Computed values

| formula | symmetry | experiment | method | result |
|---|---|---|---|---|
| platinum dioxide (PtO2) | P2_1/c | - | r2SCAN+rVV10 | computed direct gap Eg^dir 0.71 eV |
| rubidium dihydrogen phosphate (RbH2PO4) | P2_1/c | - | r2SCAN meta-GGA | computed direct gap Eg^dir 3.47 eV |
| RbTiF4 | P4/mmm | - | r2SCAN+U | computed direct gap Eg^dir 2.09 eV |
| Cs2Pb3S4 | Ibam | - | HSE06 hybrid DFT | computed direct gap Eg^dir 1.86 eV |
| Cs3AgSn4 | Pmmn | - | HSE06 hybrid DFT | computed direct gap Eg^dir 1.44 eV |
| Li6BBiN2 | Cmmm | - | HSE06 hybrid DFT | computed direct gap Eg^dir 1.66 eV |
| Na8Li15F23 | P-1 | - | r2SCAN+rVV10 | computed direct gap Eg^dir 7.24 eV |
| Hg2GeSe4 | I-4 | band gap 1.17 eV (low-temperature tetragonal) | HSE06 hybrid DFT | computed direct gap Eg^dir 1.25 eV |
| YOCl | Pmmn | - | HSE06+D3 | computed direct gap Eg^dir 6.44 eV; theoretical density 3.71 g/cm^3; signed distance to the hull of all other phases (positive above) 95 meV per atom |
| LiAgPbO3 | C2/m | - | HSE06 hybrid DFT | computed direct gap Eg^dir 1.20 eV |
| KAgBr2 | Cmcm | - | HSEsol | computed direct gap Eg^dir 3.23 eV; theoretical density 4.07 g/cm^3; signed distance to the hull of all other phases (positive above) 12 meV per atom |
| Sb2O5 | C2/c | - | HSE06 hybrid DFT | computed direct gap Eg^dir 2.43 eV |
| ZnBe2N2 | P6_3mc | - | HSE06 hybrid DFT | computed direct gap Eg^dir 3.68 eV; theoretical density 4.54 g/cm^3; signed distance to the hull of all other phases (positive above) 74 meV per atom |
| NaNbS2 | P6_3/mmc | - | HSEsol | computed direct gap Eg^dir 1.92 eV; theoretical density 4.33 g/cm^3; signed distance to the hull of all other phases (positive above) -66 meV per atom |
| C2NS2Cl3 | P-1 | - | r2SCAN+D4 | computed direct gap Eg^dir 2.00 eV |
| KCuF6 | R-3 | - | r2SCAN meta-GGA | computed direct gap Eg^dir 1.27 eV |